Simulation summary

With r2SCAN with spin–orbit coupling, we obtain for SrSc2Se4 [Pnma] a r2SCAN gap with the coupling of 1.24 eV.